[LAK ΔSCF on r²SCAN geometries] non-crystalline In–Ga–Zn oxide with [In]:[Ga]:[Zn] = 1:4:1, O atom (neighbours Ga at 1.84 Å (which has 4 O), Ga at 1.88 Å (5 O), Zn at 1.94 Å (5 O); 2.48 Å from the defect) at interstitial H (charge -1; as H on metal; nearest metals Ga at 1.7 Å, Ga at 1.8 Å, Ga at 2.7 Å, Ga at 2.9 Å and Zn at 3.2 Å) (remark: not checked against measurements; a learned potential made the glass; usually not the lowest form at this charge; without the cell's charged background, about 0.2 eV higher per unit of positive charge): O 1s core-level binding energy shift relative to the O average in the defect-free film = -1.13 eV
[r²SCAN ΔSCF on HSE06 geometries] amorphous SiO2 with an amorphous Al2O3 overlayer, O atom (bonded to 2 Si at 1.55 to 1.68 Å with an angle of 146°; 2.4 Å from the defect's centre; 6.4 Å into the amorphous SiO2 from the other interface) at an O vacancy (charge +2; 5.9 Å into the amorphous SiO2 from the interface) in a stack (remark: atoms' shifts narrowly missed their lab check; one small model of the interface; a final state kept from drawing electrons into an empty level): O 1s core-level shift relative to the same atom in the defect-free structure = 3.27 eV
[PBEsol ΔSCF on r²SCAN geometries] β-Ga2O3 in C2/m, In on Ga's site next to Zn on Ga's site, charge -1, on the Ga site with 6 O at 1.94 to 2.07 Å, atom: O with 2 Ga at 1.84 to 2.01 Å, 1 In at 2.12 Å and 1 Zn at 2.21 Å, 2.1 Å from the defect (remark: such values missed their lab check): oxygen 1s core-electron binding energy minus its value at the same site in the defect-free lattice = -0.76 eV, O 1s binding energy minus its site-averaged value in the defect-free lattice = -0.65 eV
[HSE06 ΔSCF on r²SCAN geometries] A-La2O3, Sr-Y pair (SrLa–YLa), charge -1, atom: O with 1 Y at 2.22 Å, 2 La at 2.33 to 2.42 Å and 1 Sr at 2.45 Å, 2.2 Å from the defect (remark: such values missed their lab check): oxygen 1s core-electron binding energy minus its value at the same site in the defect-free lattice = -0.29 eV, O 1s binding energy minus its site-averaged value in the defect-free lattice = -0.16 eV
[HSE06 ΔSCF on r²SCAN geometries] m-O2Zr, Ta-vacancy pair (TaZr–VZr), charge -3, atom: O with 1 Ta at 1.89 Å and 1 Zr at 2.00 Å, 1.9 Å from the defect (remark: such values missed their lab check): oxygen 1s core-electron binding energy minus its value at the same site in the defect-free lattice = -0.75 eV, O 1s binding energy minus its site-averaged value in the defect-free lattice = -1.00 eV
[HSE06 ΔSCF on r²SCAN geometries] h-BN in No. 194, O-O pair (ON–ON), at the measured lattice, charge 0, atom: O with 2 B at 1.38 Å, part of the defect (remark: such values missed their lab check): O 1s core-level shift with respect to O_N in the +1 charge state = -3.85 eV
[HSE06 ΔSCF on r²SCAN geometries] a-InGaO (In:Ga = 1:1), O atom (of a hydroxyl; neighbours In at 2.18 Å (which has 4 O), In at 2.24 Å (6 O), Ga at 2.24 Å (5 O); H at 0.976 Å; 0.98 Å from the defect) at interstitial H (charge -1; as a hydroxyl; nearest metals In at 2.4 Å, Ga at 2.6 Å, In at 2.8 Å, Ga at 3.1 Å and Ga at 3.3 Å) (remark: a learned potential made the glass; metals trap two of the electrons, and in HSE06 such forms are almost never as stable as charge +1; without the cell's charged background, about 0.2 eV higher per unit of positive charge): O 1s core-level binding energy shift relative to the O average in the defect-free film = 1.32 eV
[r²SCAN ΔSCF on HSE06+D3(BJ) geometries] a-HfO2/1L-MoS2 heterostructure, O atom (bonded to 1 H at 0.96 Å and 2 Hf at 2.10 to 2.16 Å; bonded to the added H; 1.1 Å into the amorphous HfO2 from the interface) at Cl on S's site with added H (charge 0; spin moment 2 μB; 0.5 Å into the monolayer MoS2 from the interface) in a stack (remark: atoms' shifts narrowly missed their lab check; one small model of the interface; the mean of any spin-split line): O 1s chemical shift from the average binding energy in the bulk-like region of the amorphous HfO2 in the absence of the defect = 1.65 eV
[HSE06 ΔSCF] amorphous HfO2 on amorphous Al2O3, O atom (bonded to 3 Al at 1.75 to 1.95 Å; 2.4 Å from the defect's centre; 4.5 Å into the amorphous Al2O3 from the other interface) at interstitial H (charge -1; 4.7 Å into the amorphous Al2O3 from the interface) in a stack (remark: atoms' shifts narrowly missed their lab check; one small model of the interface): O 1s chemical shift from the average binding energy in the bulk-like region of the amorphous Al2O3 in the absence of the defect = -0.73 eV
[LAK ΔSCF on r²SCAN geometries] W(001)/orthorhombic Hf0.5Zr0.5O2/W(001) stack with 6.0 extra O atoms per nm², O atom (bonded to 2 Zr at 2.11 to 2.18 Å and 1 W at 2.11 Å; 1.8 Å from the defect's centre; 2.0 Å into the orthorhombic Hf0.5Zr0.5O2 from the electrode's outer plane that the polarization points towards) at an O vacancy (2.1 Å into the orthorhombic Hf0.5Zr0.5O2 from the electrode's outer plane that the polarization points towards) in a stack (remark: atoms' shifts narrowly missed their lab check; one small model of the interface; the stack has a lower, rebuilt form; the shift's zero is unsure by a few tenths of an eV): chemical shift of the O 1s line relative to its mean in defect-free orthorhombic Hf0.5Zr0.5O2 3 to 5.5 Å from the metal = -0.31 eV